Simulation summary

Task: estimate the r²SCAN result for SnMnCu2Te2S2 (C2).
Answer: C44 31.2 GPa, C55 21.0 GPa, C66 31.5 GPa, C15 -6.5 GPa, C25 1.2 GPa and C35 8.7 GPa

Task: estimate the r²SCAN result for Al4Au2Hf3 (C2/m).
Answer: C11 250 GPa, C12 95.9 GPa, C13 72.7 GPa, C22 251 GPa, C23 91.9 GPa and C33 235 GPa

Q: What does r²SCAN+rVV10 give for BaMgGeS4 (P21/m)?
A: The C44 is 17.9 GPa, the C55 is 24.0 GPa, the C66 is 13.7 GPa, the C15 is -11.2 GPa, the C25 is -3.6 GPa and the C35 is 3.1 GPa.

Q: What does r²SCAN give for InSiP3 (Pnma)?
A: The C44 is 44.8 GPa, the C55 is 46.7 GPa and the C66 is 45.1 GPa.